DFT results

According to PBE0-D3(BJ), the gas-phase reaction Si(tBu)(OMe)3 → SiH(OMe)3 + Me2C=CH2 has an imaginary frequency of the transition state (absolute value) of 659 cm^-1, a dTS(C-H), breaking bond of 1.720 Å, a dTS(Si-C), breaking bond of 2.164 Å and a forming Si-H bond length in the transition state of 1.597 Å.

According to PBE0-D3(BJ), the gas-phase reaction W(NEt2)6 → W(NHEt)(NEt2)5 + C2H4 has an imaginary frequency of the transition state (absolute value) of 1090 cm^-1, a dTS(C-H), breaking bond of 1.648 Å, a dTS(N-C), breaking bond of 1.535 Å and a forming N-H bond length in the transition state of 1.161 Å.

According to PBE0-D3(BJ), the gas-phase reaction ZnMe(NEtMe) → ZnHMe + MeN=CHMe has an imaginary frequency of the transition state (absolute value) of 655 cm^-1, a dTS(C-H), breaking bond of 1.622 Å, a dTS(Zn-N), breaking bond of 2.068 Å and a forming Zn-H bond length in the transition state of 1.684 Å.

At the PBE0-D3(BJ) level, the gas-phase reaction AlCl2(NHMe) → AlHCl2 + HN=CH2 shows an imaginary frequency of the transition state (absolute value) of 470 cm^-1, a dTS(C-H), breaking bond of 1.854 Å, a dTS(Al-N), breaking bond of 1.941 Å and a forming Al-H bond length in the transition state of 1.671 Å.

According to PBE0-D3(BJ), the gas-phase reaction RhCp(cod) + H2 → RhH(cod) + CpH (cod: 1,5-cyclooctadiene) has an imaginary frequency of the transition state (absolute value) of 1091 cm^-1, a H-H distance of the breaking bond at the TS of 1.213 Å, a dTS(Rh-C), breaking bond of 2.710 Å, a forming C-H bond length in the transition state of 1.432 Å and a forming Rh-H bond length in the transition state of 1.618 Å.

According to PBE0-D3(BJ), the gas-phase reaction Ni(MeCp)2 + H2O → Ni(MeCp)(OH) + MeCpH has an imaginary frequency of the transition state (absolute value) of 764 cm^-1, a dTS(O-H), breaking bond of 1.401 Å, a dTS(Ni-C), breaking bond of 3.202 Å, a forming C-H bond length in the transition state of 1.259 Å and a forming Ni-O bond length in the transition state of 1.901 Å.

At the PBE0-D3(BJ) level, the gas-phase reaction Si(OMe)3(OtBu) → Si(OH)(OMe)3 + Me2C=CH2 shows an imaginary frequency of the transition state (absolute value) of 1290 cm^-1, a dTS(C-H), breaking bond of 1.235 Å, a dTS(O-C), breaking bond of 2.242 Å and a forming O-H bond length in the transition state of 1.452 Å.

According to PBE0-D3(BJ), the gas-phase reaction Hf(nPr)Cl3 → HfHCl3 + propene has an imaginary frequency of the transition state (absolute value) of 219 cm^-1, a dTS(C-H), breaking bond of 1.824 Å, a dTS(Hf-C), breaking bond of 2.462 Å and a forming Hf-H bond length in the transition state of 1.840 Å.

According to PBE0-D3(BJ), the gas-phase reaction Ru(Me-amd)2 + H2O → Ru(OH)(Me-amd) + HMe-amd (Me-amd: N,N'-dimethylacetamidinato) has an imaginary frequency of the transition state (absolute value) of 101 cm^-1, a dTS(O-H), breaking bond of 1.006 Å, a dTS(Ru-N), breaking bond of 2.471 Å, a forming N-H bond length in the transition state of 1.656 Å and a forming Ru-O bond length in the transition state of 2.343 Å.

At the PBE0-D3(BJ) level, the gas-phase reaction SbI3 + H2O → SbI2(OH) + HI shows an imaginary frequency of the transition state (absolute value) of 431 cm^-1, a dTS(O-H), breaking bond of 1.409 Å, a dTS(Sb-I), breaking bond of 3.521 Å, a forming I-H bond length in the transition state of 1.760 Å and a forming Sb-O bond length in the transition state of 2.026 Å.

According to PBE0-D3(BJ), the gas-phase reaction Zn(NEt2)2 → Zn(NHEt)(NEt2) + C2H4 has an imaginary frequency of the transition state (absolute value) of 1065 cm^-1, a dTS(C-H), breaking bond of 1.694 Å, a dTS(N-C), breaking bond of 1.546 Å and a forming N-H bond length in the transition state of 1.153 Å.

At the PBE0-D3(BJ) level, the gas-phase reaction CH3N(CH3)CH2CH2NCH2 → HN(CH3)2 + CH2CHNCH2 shows an imaginary frequency of the transition state (magnitude) of 1396 cm^-1, a dTS(C-H), breaking bond of 1.622 Å, a dTS(C-N), breaking bond of 1.524 Å and a N-H bond length in the transition state (forming bond) of 1.206 Å.

At the PBE0-D3(BJ) level, the gas-phase reaction cyclo[C(CH(CH3)2)CH2CH2CH(CH3)CH2CH] → cyclo[C(CH(CH3)2)CHCH2CH(CH3)CHCH] + H2 shows an imaginary frequency of the transition state (magnitude) of 1011 cm^-1, a shortest C-H distance in the transition state (breaking bond) of 1.635 Å, a longest C-H distance in the transition state (breaking bond) of 1.645 Å and a H–H distance at the transition state (forming bond) of 0.903 Å.

At the PBE0-D3(BJ) level, the gas-phase reaction Ti(nPr)(OMe)3 → TiH(OMe)3 + propene shows an imaginary frequency of the transition state (absolute value) of 314 cm^-1, a dTS(C-H), breaking bond of 1.785 Å, a dTS(Ti-C), breaking bond of 2.403 Å and a forming Ti-H bond length in the transition state of 1.732 Å.

At the PBE0-D3(BJ) level, the gas-phase reaction Al(CH3CH(CH2)CH3)2(MeCp) → Al(CH3CH(CH2)CH3)(MeCp)(CH3) + CH3CHCH2 (remark: a bond opens before this saddle, over an unknown barrier) shows an imaginary frequency of the transition state (magnitude) of 435 cm^-1, a C–C distance at the transition state (breaking bond) of 2.147 Å, a dTS(Al-C), breaking bond of 2.026 Å and an Al-C bond length in the transition state (forming bond) of 2.086 Å.

According to PBE0-D3(BJ), the gas-phase reaction ZnH(OEt) → ZnH2 + MeCHO has an imaginary frequency of the transition state (absolute value) of 563 cm^-1, a dTS(C-H), breaking bond of 1.725 Å, a dTS(Zn-O), breaking bond of 2.048 Å and a forming Zn-H bond length in the transition state of 1.635 Å.

According to PBE0-D3(BJ), the gas-phase reaction AlH(CH3)Cl → Al(CH2)Cl + H2 has an imaginary frequency of the transition state (magnitude) of 636 cm^-1, a dTS(C-H), breaking bond of 1.83 Å, a dTS(Al-H), breaking bond of 1.81 Å and a H–H distance at the transition state (forming bond) of 0.896 Å.

According to PBE0-D3(BJ), the gas-phase reaction ScMe3 + H2O → ScMe2(OH) + CH4 has an imaginary frequency of the transition state (absolute value) of 478 cm^-1, a dTS(O-H), breaking bond of 1.095 Å, a dTS(Sc-C), breaking bond of 2.287 Å, a forming C-H bond length in the transition state of 1.643 Å and a forming Sc-O bond length in the transition state of 2.108 Å.

According to PBE0-D3(BJ), the gas-phase reaction P(NEt2)3 + NH3 → P(NH2)(NEt2)2 + HNEt2 has an imaginary frequency of the transition state (absolute value) of 111 cm^-1, a dTS(N-H), breaking bond of 2.185 Å, a dTS(P-N), breaking bond of 2.256 Å, a forming N-H bond length in the transition state of 1.013 Å and a forming P-N bond length in the transition state of 1.843 Å.

According to PBE0-D3(BJ), the gas-phase reaction AlH2(NiPr2) → AlH + HNiPr2 has an imaginary frequency of the transition state (absolute value) of 1408 cm^-1, a dTS(Al-H), breaking bond of 1.692 Å, a dTS(Al-N), breaking bond of 1.915 Å and a forming N-H bond length in the transition state of 1.497 Å.

According to PBE0-D3(BJ), the gas-phase reaction SiMe2Cl2 + NH3 → SiMeCl2(NH2) + CH4 has an imaginary frequency of the transition state (absolute value) of 1403 cm^-1, a dTS(N-H), breaking bond of 1.228 Å, a dTS(Si-C), breaking bond of 2.284 Å, a forming C-H bond length in the transition state of 1.457 Å and a forming Si-N bond length in the transition state of 1.842 Å.

At the PBE0-D3(BJ) level, the gas-phase reaction AsH2(vinyl) → AsH + C2H4 shows an imaginary frequency of the transition state (absolute value) of 986 cm^-1, a dTS(As-H), breaking bond of 1.886 Å, a dTS(As-C), breaking bond of 2.023 Å and a forming C-H bond length in the transition state of 1.177 Å.

According to PBE0-D3(BJ), the gas-phase reaction Al(CH3CH(CH2)CH3)2Cl → Al(CH3CH(CH2)CH3)(CH3)Cl + CH3CHCH2 has an imaginary frequency of the transition state (magnitude) of 449 cm^-1, a C–C distance at the transition state (breaking bond) of 2.144 Å, a dTS(Al-C), breaking bond of 2.007 Å and an Al-C bond length in the transition state (forming bond) of 2.115 Å.

At the PBE0-D3(BJ) level, the gas-phase reaction WOF4 + H2 → W(O)HF3 + HF shows an imaginary frequency of the transition state (absolute value) of 998 cm^-1, a H-H distance of the breaking bond at the TS of 0.985 Å, a dTS(W-F), breaking bond of 2.145 Å, a forming F-H bond length in the transition state of 1.223 Å and a forming W-H bond length in the transition state of 1.912 Å.

According to PBE0-D3(BJ), the gas-phase reaction P(OMe)3 + H2O → P(OH)(OMe)2 + MeOH has an imaginary frequency of the transition state (absolute value) of 246 cm^-1, a dTS(O-H), breaking bond of 1.512 Å, a dTS(P-O), breaking bond of 2.075 Å, a forming O-H bond length in the transition state of 1.016 Å and a forming P-O bond length in the transition state of 1.989 Å.

According to PBE0-D3(BJ), the gas-phase reaction Mo(NEt2)5 → Mo(NHEt)(NEt2)4 + C2H4 has an imaginary frequency of the transition state (absolute value) of 1496 cm^-1, a dTS(C-H), breaking bond of 1.628 Å, a dTS(N-C), breaking bond of 1.511 Å and a forming N-H bond length in the transition state of 1.189 Å.

According to PBE0-D3(BJ), the gas-phase reaction SiH3(NiPr2) + HF → SiH3F + HNiPr2 has an imaginary frequency of the transition state (absolute value) of 412 cm^-1, a dTS(F-H), breaking bond of 1.280 Å, a dTS(Si-N), breaking bond of 1.842 Å, a forming N-H bond length in the transition state of 1.153 Å and a forming Si-F bond length in the transition state of 2.280 Å.

At the PBE0-D3(BJ) level, the gas-phase reaction Ta(OtBu)5 + H2S → Ta(OtBu)4(SH) + tBuOH shows an imaginary frequency of the transition state (absolute value) of 655 cm^-1, a dTS(S-H), breaking bond of 1.511 Å, a dTS(Ta-O), breaking bond of 2.082 Å, a forming O-H bond length in the transition state of 1.373 Å and a forming Ta-S bond length in the transition state of 2.849 Å.

At the PBE0-D3(BJ) level, the gas-phase reaction Zr(NEt2)4 + NH3 → Zr(NH2)(NEt2)3 + HNEt2 shows an imaginary frequency of the transition state (absolute value) of 1215 cm^-1, a dTS(N-H), breaking bond of 1.263 Å, a dTS(Zr-N), breaking bond of 2.332 Å, a forming N-H bond length in the transition state of 1.321 Å and a forming Zr-N bond length in the transition state of 2.337 Å.

At the PBE0-D3(BJ) level, the gas-phase reaction Al(CH3CH(CH2)CH3)2(CH2CHCH2) → AlH(CH3CH(CH2)CH3)(CH2CHCH2) + CH3C(CH2)CH3 (remark: a bond opens before this saddle, over an unknown barrier) shows an imaginary frequency of the transition state (magnitude) of 597 cm^-1, a dTS(C-H), breaking bond of 1.752 Å, a dTS(Al-C), breaking bond of 2.112 Å and an Al-H bond length in the transition state (forming bond) of 1.665 Å.

At the ωB97M-V level, the gas-phase reaction Ti(vinyl)Cl3 → TiHCl3 + C2H2 shows an imaginary frequency of the transition state (absolute value) of 110 cm^-1, a dTS(C-H), breaking bond of 2.014 Å, a dTS(Ti-C), breaking bond of 2.427 Å and a forming Ti-H bond length in the transition state of 1.655 Å.

At the PBE0-D3(BJ) level, the gas-phase reaction Rh(acac)(cod) → Rh(CH3)(cod) + CH3C(O)CHCO (acac: acetylacetonate, cod: 1,5-cyclooctadiene) (remark: a bond opens before this saddle, over an unknown barrier) shows an imaginary frequency of the transition state (magnitude) of 392 cm^-1, a C–C distance at the transition state (breaking bond) of 1.942 Å, a dTS(Rh-O), breaking bond of 3.055 Å and a Rh-C bond length in the transition state (forming bond) of 2.153 Å.